Simulation summary

Calculations on SrGeF (space group R-3m) with GGA-PBEsol yield an elastic Debye temperature of 330.4 K.

Calculations on SnZnSe (space group P3m1) with GGA-PBEsol yield an elastic Debye temperature of 234.5 K.